DFT results

## near-interface Si dangling bond with three O back-bonds at SiO2/Si(110), 4.3 Å into the amorphous SiO2 from interface 2, total charge 0, reaction: Si-H + H′2 → Si-H′ + HH′
r2SCAN+rVV10 results
remark: one path at one site in one model; the same calculation in HSE06 missed its lab check
barrier for the forward reaction: 2.41 eV
reverse activation energy: 2.50 eV
EFS − EIS: -0.09 eV

## regular O atom near the interface of nitrided SiO2 on the polar faces of 4H-SiC, 1.0 Å into the amorphous SiO2 from interface 1, the Si face, (0001), of 4H-SiC against nitrided SiO2, total charge +1, reaction: H in a bond of the channel → H on the interface's O
HSE06 results
remark: one path at one site in one model; not checked against measurements
barrier for the forward reaction: 0.68 eV
reverse activation energy: 1.56 eV
EFS − EIS: -0.88 eV

## As_2O≡Ga• near Al2O3 on cation-terminated In0.5Ga0.5As(001), 0.5 Å into the In0.5Ga0.5As from interface 1, the upper cation-terminated (001) face of In0.5Ga0.5As against Al2O3, total charge 0, reaction: among the atoms of Ga• + HCl, a step that breaks As-In, In-O, O-Al and Cl-H and forms In-O, In-Cl, Ga-H and Al-O
HISS results
remark: one path at one site in one model; a more direct path may be much lower; the reactants have a lower arrangement; not checked against measurements
barrier for the forward reaction: 0.29 eV

## N_2O≡Si dangling bond near the Si(001)/Si4O5N2 interface, 1.9 Å into the amorphous Si4O5N2 from interface 1, total charge 0, reaction: Si-F + H2O → Si-OH + HF
RPBE results
remark: one path at one site in one model; not checked against measurements
barrier for the forward reaction: 2.09 eV
reverse activation energy: 1.83 eV
EFS − EIS: 0.26 eV